At the r²SCAN level, K₂ReN₃ (space group Cmcm) shows a mean Bader charge (K) of 0.84 e, a mean Bader charge (Re) of 2.26 e and a mean Bader charge (N) of -1.31 e.
At the r²SCAN level, Ni₅Ir₃ (space group Cmmm) shows a mean Bader charge (Ni) of 0.22 e and a mean Bader charge (Ir) of -0.37 e.
At the r²SCAN level, RbK2GdF6 (space group C2/m) shows a mean Bader charge (Rb) of 0.91 e, a mean Bader charge (K) of 0.90 e, a mean Bader charge (Gd) of 2.30 e and a mean Bader charge (F) of -0.84 e.
According to r2SCAN+U+rVV10, AuTiF₆ (space group C2/m) has a mean Bader charge (Au) of 1.32 e, a mean Bader charge (Ti) of 2.58 e and a mean Bader charge (F) of -0.65 e.
At the r²SCAN level, KLiPuS₃ (space group Cmcm) shows a mean Bader charge (K) of 0.85 e, a mean Bader charge (Li) of 0.87 e, a mean Bader charge (Pu) of 1.96 e and a mean Bader charge (S) of -1.23 e.
At the r²SCAN level, Ba2Pd3AuIn4 (space group P-4m2) shows a mean Bader charge (Ba) of 1.30 e, a mean Bader charge (Pd) of -0.91 e, a mean Bader charge (Au) of -0.94 e and a mean Bader charge (In) of 0.27 e.
At the r²SCAN level, Y₄PtIn₁₂ (space group Im-3m) shows a mean Bader charge (Y) of 1.51 e, a mean Bader charge (Pt) of -1.26 e and a mean Bader charge (In) of -0.40 e.
At the r2SCAN+rVV10 level, ordered AuI₀.₅Br₀.₅ (space group P2/c) shows a mean Bader charge (Au) of 0.11 e, a mean Bader charge (I) of 0.04 e and a mean Bader charge (Br) of -0.26 e.
At the r2SCAN+U+rVV10 level, TlAgMnBr6 (space group P312) shows a mean Bader charge (Tl) of 1.09 e, a mean Bader charge (Ag) of 0.58 e, a mean Bader charge (Mn) of 1.37 e and a mean Bader charge (Br) of -0.51 e.
At the r²SCAN level, Sc₃Ru₄In (space group R-3m) shows a mean Bader charge (Sc) of 1.50 e, a mean Bader charge (Ru) of -1.20 e and a mean Bader charge (In) of 0.31 e.
According to r²SCAN, Mg₃RhAg₂In₃ (space group P-62m) has a mean Bader charge (Mg) of 1.55 e, a mean Bader charge (Rh) of -1.33 e, a mean Bader charge (Ag) of -1.31 e and a mean Bader charge (In) of -0.23 e.
At the r²SCAN level, V₅CrMn₄ (space group P4/mmm) shows a mean Bader charge (V) of 0.59 e, a mean Bader charge (Cr) of -0.40 e and a mean Bader charge (Mn) of -0.63 e.
At the r²SCAN level, RbNaPtF₆ (space group P312) shows a mean Bader charge (Rb) of 0.94 e, a mean Bader charge (Na) of 0.91 e, a mean Bader charge (Pt) of 2.02 e and a mean Bader charge (F) of -0.65 e.
According to r2SCAN+rVV10, La8Ge3PTe4 (space group R-3m) has a mean Bader charge (La) of 1.59 e, a mean Bader charge (Ge) of -1.88 e, a mean Bader charge (P) of -1.81 e and a mean Bader charge (Te) of -1.31 e.
According to r2SCAN+rVV10, Ba₂P₇Cl (space group P2₁/m) has a mean Bader charge (Ba) of 1.49 e, a mean Bader charge (P) of -0.31 e and a mean Bader charge (Cl) of -0.82 e.
At the r2SCAN+U level, Mg30CoVO32 (space group P4/mmm) shows a mean Bader charge (Mg) of 1.74 e, a mean Bader charge (Co) of 1.31 e, a mean Bader charge (V) of 1.46 e and a mean Bader charge (O) of -1.72 e.
According to r²SCAN, Y₂Pd₅Au₅ (space group C2/m) has a mean Bader charge (Y) of 1.80 e, a mean Bader charge (Pd) of -0.24 e and a mean Bader charge (Au) of -0.48 e.
According to r²SCAN, Pt₃AuZn₈ (space group I4/mmm) has a mean Bader charge (Pt) of -1.12 e, a mean Bader charge (Au) of -0.87 e and a mean Bader charge (Zn) of 0.53 e.
At the r²SCAN level, Zr₃IrAl₃Si₂ (space group P-62m) shows a mean Bader charge (Zr) of 1.42 e, a mean Bader charge (Ir) of -4.25 e, a mean Bader charge (Al) of 1.66 e and a mean Bader charge (Si) of -2.50 e.
According to r2SCAN+U, MgTiF₅ (space group C2/c) has a mean Bader charge (Mg) of 1.81 e, a mean Bader charge (Ti) of 2.22 e and a mean Bader charge (F) of -0.81 e.
According to r²SCAN, LiSmP₄O₁₂ (space group C2/c) has a mean Bader charge (Li) of 0.91 e, a mean Bader charge (Sm) of 2.40 e, a mean Bader charge (P) of 3.89 e and a mean Bader charge (O) of -1.57 e.
At the r2SCAN+rVV10 level, Cs6SnCl8 (space group R-3) shows a mean Bader charge (Cs) of 0.86 e, a mean Bader charge (Sn) of 1.32 e and a mean Bader charge (Cl) of -0.81 e.
According to r²SCAN, La₂FeAuN (space group P4/mmm) has a mean Bader charge (La) of 1.51 e, a mean Bader charge (Fe) of 0.20 e, a mean Bader charge (Au) of -1.55 e and a mean Bader charge (N) of -1.67 e.
At the r²SCAN level, Pd5Te (space group C2/m) shows a mean Bader charge (Pd) of -0.10 e and a mean Bader charge (Te) of 0.48 e.
At the r²SCAN level, MnFe₄IrSi₂ (space group P-4m2) shows a mean Bader charge (Mn) of 0.23 e, a mean Bader charge (Fe) of 0.21 e, a mean Bader charge (Ir) of -1.46 e and a mean Bader charge (Si) of 0.19 e.
At the r²SCAN level, USi₂ (space group I4₁/amd) shows a mean Bader charge (U) of 1.38 e and a mean Bader charge (Si) of -0.69 e.
At the r²SCAN level, CsMn(SCN)₃ (space group P2₁/c) shows a mean Bader charge (Cs) of 0.88 e, a mean Bader charge (Mn) of 1.48 e, a mean Bader charge (C) of 0.55 e, a mean Bader charge (N) of -1.46 e and a mean Bader charge (S) of 0.12 e.
At the r²SCAN level, YHfPt₄Ga₂ (space group P-6m2) shows a mean Bader charge (Y) of 1.83 e, a mean Bader charge (Hf) of 1.97 e, a mean Bader charge (Pt) of -1.25 e and a mean Bader charge (Ga) of 0.59 e.
According to r2SCAN+rVV10, C₁₆H₂₈N₆O₁₈P₄Zn₂ (space group P-1) has a mean Bader charge (N) of -1.28 e, a mean Bader charge (H) of 0.28 e, a mean Bader charge (Zn) of 1.42 e, a mean Bader charge (C) of 0.50 e, a mean Bader charge (P) of 3.63 e and a mean Bader charge (O) of -1.42 e.
According to r²SCAN, CuP3O9 (space group Cc) has a mean Bader charge (Cu) of 1.67 e, a mean Bader charge (P) of 3.90 e and a mean Bader charge (O) of -1.49 e.
According to r²SCAN, ordered Ba₁.₅Sr₀.₅In (space group Pmc2₁) has a mean Bader charge (Ba) of 0.97 e, a mean Bader charge (Sr) of 1.19 e and a mean Bader charge (In) of -2.05 e.
According to r²SCAN, BaIrGa (space group P6₃/mmc) has a mean Bader charge (Ba) of 1.25 e, a mean Bader charge (Ir) of -1.42 e and a mean Bader charge (Ga) of 0.17 e.